InAlSe3 (R32, no. 155) by MACE-MPA-0 (machine-learned potential) => elastic stiffness c44 15.04 GPa, highest Γ-point phonon frequency of the simulation cell 252.2 1/cm, ν (Hill average) 0.362, longitudinal wave velocity of the polycrystalline aggregate 4.027 km s⁻¹, isotropic aggregate VS 1.871 km s⁻¹, Debye temperature ΘD from the average sound velocity 218.6 K
WFe2B3 (Amm2, no. 38), neutral B vacancy (site 2 of 4), 36-atom cell, from the pure elements by r2SCAN (remark: doubtful: it includes the strain energy of another functional's geometry) => energy of formation 0.8 eV
Ga6TeSe5, freestanding sheet by r2SCAN (remark: doubtful) => electron affinity χ 3.6 eV
Tl2SiF6 (Fm-3m, no. 225) by PBEsol => a-axis lattice constant 8.413 Å [experimental value: a = 8.6 Å (J1_1 (K2PtCl6 type), diffraction)]